Computed values

GGA-PBE run on cesium hexaiodostannate(IV) double perovskite (remark: doubtful: the gap is so narrow that the bands may be inverted) finished: hole effective mass (harmonic mean over directions) = 0.907 m_e
MACE-MPA-0 (machine-learned potential) run on BeHgS₂ in R3m, #160 finished: heat of formation = -0.44 eV atom⁻¹